First-principles data

[r2SCAN] Tl2Sn2TaO5 [P21/c]: E_f = -1.77 eV/atom
[r2SCAN] SrMg2In2N4 [P4/m]: E_f = -0.58 eV/atom
[HSE06] Sr7Al6ZrO18 [R-3]: computed minimum vertical gap between the valence and conduction bands = 5.09 eV
[r2SCAN+U] AgTiO2 [Pmn21]: computed band gap Eg = 0.00 eV
[HSE06+D3] YMnTe3 [P2/m]: computed minimum vertical gap between the valence and conduction bands = 0.72 eV, theoretical density = 5.71 g/cm3
[r2SCAN+U] V10Si3O16 [R-3m]: shear modulus = 101 GPa, E-modulus = 257 GPa
[r2SCAN+U] Cu2Mg3O5 [C2/m]: largest atom-resolved magnetic moment = 0.69 μB, magnetic polarization J = 0.00 T, energy of the lowest non-ferromagnetic order relative to the ferromagnetic state = -3 meV per magnetic atom
[r2SCAN] La2Pd17 [R-3m]: E_f = -0.36 eV/atom
[r2SCAN+rVV10] Ti3Te7 [P21/m]: theoretical density = 5.89 g/cm3, signed distance to the hull of all other phases (positive above) = 15 meV/atom, cohesive energy (E_coh) = 3.96 eV/atom, Fermi-level density of states = 0.36 per eV per atom
[r2SCAN] Ta4MnFe [P4/nmm]: theoretical density = 14.37 g/cm3, signed distance to the hull of all other phases (positive above) = 82 meV/atom, cohesive energy (E_coh) = 6.62 eV/atom, Fermi-level density of states = 0.66 per eV per atom
[r2SCAN] cubic yttrium sesquioxide: theoretical density = 5.02 g/cm3, signed distance to the hull of all other phases (positive above) = -552 meV/atom, cohesive energy (E_coh) = 7.22 eV/atom; vs measured: density = 5.03 g/cm³ (bcc), cohesive energy = 6.92 eV per atom
[r2SCAN] HfTi8PbSi2C6 [P3m1]: cell volume per atom = 12.9 Å^3/atom
[r2SCAN+rVV10] MgAl2Se4 [Pm]: theoretical density = 3.71 g/cm3, signed distance to the hull of all other phases (positive above) = 60 meV/atom, cohesive energy (E_coh) = 3.96 eV/atom
[r2SCAN] strontium diiodide [Pbca]: theoretical density = 4.43 g/cm3, signed distance to the hull of all other phases (positive above) = 9 meV/atom, cohesive energy (E_coh) = 3.38 eV/atom; vs measured: density = 4.55 g/cm³, cohesive energy = 225.5 kcal/mol (experimental atomization energy per formula unit)
[r2SCAN] Cu4O [Pmmm]: cell volume per atom = 11.2 Å^3/atom
[r2SCAN+rVV10] Ti2SeS2 [C2/c]: E_f = -1.55 eV/atom